Simulation summary

MgV4O8 (space group F-43m); GGA-PBE; computed E_gap 0.0 eV
Li8O6V (space group R-3, no. 148), (0001) in-plane biaxial strain of -2%; SCAN; maximum site-projected spin moment 1.014 Bohr magnetons
CoCu2F6 (space group P-3m1, no. 164); r²SCAN; maximum site-projected spin moment 2.880 Bohr magnetons
silica (SiO2) (space group Ima2, no. 46), (001) in-plane biaxial strain of +1.6%; GGA-PBEsol (remark: doubtful); lattice parameter a 9.980 Å; unit-cell edge length b 8.782 Å; cell parameter along the c axis 5.169 Å; out-of-plane strain normal to (001) 0.567 %
CIn2O (space group P-6m2, no. 187); MACE-MPA-0 (machine-learned potential); lowest zone-center optical phonon frequency (negative if imaginary) -84.44 1/cm
CN3Nb2Ta2 (space group P3m1, no. 156), (0001) in-plane biaxial strain of +0.5%; GGA-PBE; density of states within about 0.2 eV of the Fermi energy 0.267 states/eV per atom; strain-induced change in total energy 1.093 meV atom⁻¹; mean in-plane normal stress in the tension-positive convention 3.422 GPa
face-centered cubic palladium, uniaxial strain ε = +0.5% along [111]; PET-OMAD-S (machine-learned potential); strain-induced change in total energy 0.212 meV atom⁻¹; tension-positive uniaxial stress 0.897 GPa
ordered Cd0.5Zn0.5S (space group P3m1, no. 156); r²SCAN; computed smallest valence-to-conduction band gap at the same k-point 1.869 eV
FeLi2Te2 (space group P-4m2, no. 115), (001) in-plane biaxial strain of -0.5%; SevenNet-l3i5 (machine-learned potential) (remark: not the ground state); strain-induced change in total energy 0.142 meV atom⁻¹; mean in-plane normal stress in the tension-positive convention -0.178 GPa
NaAgCl2 (space group P3m1); HSE06@PBE; computed smallest valence-to-conduction band gap at the same k-point 3.491 eV
Ba3O9SnTi2 (space group Cmm2, no. 35); SevenNet-l3i5 (machine-learned potential); atomic volume 14 A^3/atom
rubidium selenide (Rb2Se) (space group P63/mmc, no. 194), at 0.5 gigapascals; PW91; computed smallest valence-to-conduction band gap at the same k-point 1.575 eV
rock-salt RbF (space group Fm-3m); PBE+D3(BJ); computed smallest valence-to-conduction band gap at the same k-point 5.488 eV [observed: band gap = 10.4 eV]
W3MoS7Te, sheet, +1.2% biaxial strain in its plane; GGA-PBE; reciprocal of the direction-averaged inverse hole effective mass 2.337 m_e; strain-induced change in total energy 3.970 meV atom⁻¹; average in-plane stress (tensile positive) 1.834 N/m
Hf3N4O6Ti3 (space group Cm, no. 8), (001) in-plane biaxial strain of +1.2%; r²SCAN; longest Hf–X distance (X = first-shell neighbor) 2.205 Å; out-of-plane strain normal to (001) -0.781 %
AgHgPS3 (space group Cc, no. 9); DFT-LDA; electron band mass 0.44 m_e